Computed values

Within r2SCAN, HfC (space group Fm-3m) (in tension along [100], other stresses relaxed) is found to have a lowest normal-mode frequency of a small supercell at tensile strain ε = 5% (centre-of-mass translations omitted, negative for an unstable mode) of 3.16 THz and a lowest normal-mode frequency of a small supercell at tensile strain ε = 7.5% (centre-of-mass translations omitted, negative for an unstable mode) of 1.78 THz.
Within DD-r2SCAN, an Y(Zr)-N(O) pair in monoclinic ZrO2 (space group P21/c, monoclinic) (lowest-energy structure taken separately for each charge) (remark: the supercell may bias an open shell's anisotropy; not checked against measurements) is found to have a strain derivative of the defect formation energy, dE_f/dε, for biaxial tension in the (001) plane, q = +1, E_F at the VBM of -166 meV/% and a dE^f/dε under [100] uniaxial tension, charge state +1, E_F = E_V of -78 meV/%.
A Zn(Al)-Ge(Al) pair in wurtzite AlN (lowest-energy structure taken separately for each charge) was studied in HSE06 (remark: not checked against measurements), where its defect level E(+1/0) − E_v, hydrostatic strain with ΔV/V₀ = -1.5% equals 0.423 eV, its defect level E(+1/0) − E_v, hydrostatic strain with ΔV/V₀ = +1.5% equals 0.437 eV, its ε(+1/0) − E_VBM at -2% biaxial (001) strain equals 0.467 eV, its ε(+1/0) − E_VBM at +2% biaxial (001) strain equals 0.361 eV, its (+1/0) charge transition level above the VBM at -1% strain under uniaxial stress along [100], most favorable defect orientation equals 0.441 eV and its (+1/0) charge transition level above the VBM at +1% strain under uniaxial stress along [100], most favorable defect orientation equals 0.415 eV.
Within DD-PBE0 on HSE06 geometries, a Ga(Si)-Cl(C) pair in 4H-SiC (4H polytype, charge -1, spin 1/2, on the hexagonal site of C and the hexagonal site of Si, about C1 symmetry, nucleus: Cl with 2 Si at 2.15 to 2.45 Å and 1 Ga at 2.32 Å, part of the defect, 2.45 Å from the atom with the most spin) is found to have a ³⁵Cl quadrupole coupling constant of -17.5 MHz and an atomic spin population (Voronoi partitioning) of 0.019 electrons.
Within PBEsol, the band of the C-H stretch of CH bonded to two C and Hf (5 modes per cell) at the reacting site after the step O-H* + (O)2Hf(C5H5)(NMe2)* → (O)3Hf(C5H5)* + HNMe2 (earlier: HfCp(NMe2)3 binds at O-H and loses NMe2 as HNMe2, then the grafted group loses NMe2 as HNMe2 to another O-H) on SiO2 (amorphous, surface OH: 4.1 nm⁻²) (A_cell = 1.5 nm²) (remark: not checked against measurements; one small patch, and a learned potential made the glass; the product may have lower forms) is found to have a per-cell infrared absorption intensity for light polarized normal to the surface of 0.6 km/mol.
Within rev-vdW-DF2, Ta_ad on the Al-terminated Al3Ta(110) slab already carrying 8.6 C adatoms per nm² (lateral cell area: 1.4 nm²) (remark: the surface itself rearranges; an adsorbed atom has sunk below the surface; the layer has a lower arrangement that the search missed; may include a further rebuilding of the surface) is found to have a change in work function due to adsorption of 0.09 eV and a top harmonic vibrational frequency of the adsorbed species of 178 1/cm.
Interstitial Pd in 1T-HfS2 (space group P-3m1) (with the pure elements as reservoirs) was studied in r2SCAN+rVV10 with HSE06 band edges (remark: a lower state may be missing; not checked against measurements), where its defect formation enthalpy with the Fermi energy at midgap equals 0.20 eV and its defect charge state q (E_F at midgap) equals 0.00 e.
Within r2SCAN + T-matrix and Boltzmann transport, the Hf(Al) defect in alpha-Al2O3 (charge state -1, free-carrier scattering neglected, directionally averaged) (remark: this method missed its lab check on dopants that give free carriers; the defect's scattering is probably a little low; may not be converged in the phonon mesh) is found to have a defect concentration at which κ_latt(300 K) is 10% below its defect-free value of 9.6e+18 cm^-3 and a defect concentration at which κ_latt(300 K) is 50% below its defect-free value of 1.7e+20 cm^-3.
An O atom (bonded to 2 Ga and 1 Zn; 3.52 Å from the defect) at an O vacancy (charge +2; the missing O was bonded to 4 Zn; nearest metals Zn at 2.3 Å, Zn at 2.5 Å, Zn at 2.7 Å, Zn at 2.7 Å and Ga at 3.3 Å) in a-Ga-Zn-O (cation ratio Ga:Zn = 1:1) was studied in HSE06 on r2SCAN geometries (remark: such values missed their lab check; a learned potential made the glass), where its oxygen-17 quadrupolar coupling C_Q equals 5.50 MHz.
A vacancy of O next to a vacancy of Si in ZrSiO4 (space group I41/amd) (charge -3, spin 1/2, about Cs symmetry) was studied in DD-PBE0 on HSE06 geometries, where its combined contribution of all oxygen atoms to the net spin magnetisation equals 0.28 electrons, its combined contribution of all silicon atoms to the net spin magnetisation equals 0.01 electrons and its combined contribution of all zirconium atoms to the net spin magnetisation equals 0.71 electrons.
Within optB86b-vdW on r2SCAN geometries, vacancy-mediated platinum diffusion in orthorhombic IrSi (space group Pnma, orthorhombic) (at an Ir lattice site with a paired Ir vacancy, cell axes ordered b < a < c) (remark: not checked against measurements) is found to have a solute–vacancy binding energy (positive = attractive) of 0.02 eV.
Y- and P-codoped o-Hf0.5Zr0.5O2 (Pca2₁), Y at 6.25% and P at 6.25% of the cation sublattice (fully relaxed (zero stress), one Hf14Zr14Y2P2O64 SQS realization, single ferroelectric domain, Voigt axes 1 ∥ long lattice vector and 3 ∥ P counted from fluorite) was studied in PBEsol (remark: not checked against measurements), where its elastic constant C11 equals 287 GPa, its elastic constant C22 equals 308 GPa, its elastic constant C33 equals 317 GPa, its elastic constant C23 equals 126 GPa, its elastic constant C13 equals 108 GPa and its elastic constant C12 equals 116 GPa.